First-principles data

A Li_Ga-Sc_Ga pair in gallium nitride (charge -1, spin 1/2, about C1 symmetry, nucleus: Ga with 4 N at 1.93 to 1.95 Å, 1.94 Å from the atom with the most spin, the higher in isotropic coupling's size of 2 such) was studied in HSE06, where its ⁶⁹Ga quadrupolar coupling constant C_Q equals 13.3 MHz, its asymmetry parameter of the electric-field-gradient (EFG) tensor equals 0.24, its spin density integrated over the atom's Voronoi cell equals -0.006 electrons, its integrated s spin density inside the atomic PAW sphere equals -0.006 electrons, its PAW-sphere p spin population of the atom equals -0.011 electrons and its integrated d spin density inside the atomic PAW sphere equals 0.009 electrons.

A Be_Ga-Mg_Ga pair in β-gallium oxide (charge -1, spin 1/2, on the Ga site with 4 O at a mean 1.84 Å and the Ga site with 6 O at a mean 2.00 Å, about C1 symmetry, nucleus: Ga with 4 O at 1.83 to 1.86 Å, 3.53 Å from the atom with the most spin) was studied in r2SCAN on HSE06 geometries, where its ⁶⁹Ga quadrupolar coupling constant C_Q equals -18.0 MHz and its spin density integrated over the atom's Voronoi cell equals -0.001 electrons.